Calculated properties

According to PET-OMat-S (machine-learned potential), omega-zirconium has a lowest optical phonon at the zone centre (negative if imaginary) of 82.59 cm⁻¹.

According to GGA-PBE, a two-dimensional structure of niobium(IV) selenide (NbSe$_2$) (uniaxial strain ε$_{xx}$ = +1%, x ∥ shortest lattice vector) has a lowest optical phonon at the zone centre (negative if imaginary) of 140.0 cm⁻¹.

According to GGA-PBEsol, zirconium oxide sulfide (ZrOS) (No. 119) has a lowest optical phonon at the zone centre (negative if imaginary) of -347.2 cm⁻¹.

According to MACE-MPA-0 (machine-learned potential), Cu5Co3 (Im-3m) has a lowest optical phonon at the zone centre (negative if imaginary) of -104.0 cm⁻¹.

According to GFN1-xTB (tight binding), B20 cobalt monosilicide (No. 198) (+2.4% (111) biaxial strain) has a lowest optical phonon at the zone centre (negative if imaginary) of 151.3 cm⁻¹.

At the PET-MAD-S 1.6 (machine-learned potential) level, a two-dimensional structure of GaSbSe$_2$Te (in-plane strain: +4.5%, biaxial) shows a lowest optical phonon at the zone centre (negative if imaginary) of -34.50 cm⁻¹.

According to PET-OMAD-S (machine-learned potential), HgZnTe2 (R3m) has a lowest optical phonon at the zone centre (negative if imaginary) of 24.74 cm⁻¹.

At the PET-OMAD-S+D3(BJ) (machine-learned potential) level, zinc germanium dinitride (ZnGeN$_2$) (No. 160) shows a lowest optical phonon at the zone centre (negative if imaginary) of 117.7 cm⁻¹.

At the PET-OMAD-S (machine-learned potential) level, Hf$_3$NbTi$_2$N$_6$ (No. 12) shows a lowest optical phonon at the zone centre (negative if imaginary) of 54.82 cm⁻¹.

According to optB88-vdW, AsP$_3$ (No. 8) has a lowest optical phonon at the zone centre (negative if imaginary) of 104.1 cm⁻¹.

According to GGA-PBEsol, a two-dimensional structure of moly disulfide (MoS$_2$) (ε = +3% along the shortest lattice translation, zero transverse strain) has a lowest optical phonon at the zone centre (negative if imaginary) of 278.9 cm⁻¹.

According to GGA-PBEsol, InLiO (No. 123) (under 2.5 GPa pressure) has a lowest optical phonon at the zone centre (negative if imaginary) of 78.54 cm⁻¹.

According to vdW-DF2, Li2TlAl (Fm-3m) has a lowest optical phonon at the zone centre (negative if imaginary) of 106.1 cm⁻¹.

At the MACE-MPA-0 (machine-learned potential) level, B2NP (P3m1) (+1% uniaxial strain along [1-100], other dimensions held) shows a lowest optical phonon at the zone centre (negative if imaginary) of 269.2 cm⁻¹.

At the GGA-PBE level, tetragonal germanium(IV) oxide shows a lowest optical phonon at the zone centre (negative if imaginary) of 151.6 cm⁻¹.

At the PET-OMat-S (machine-learned potential) level, SbNbO$_4$ (No. 65) shows a lowest optical phonon at the zone centre (negative if imaginary) of -208.1 cm⁻¹.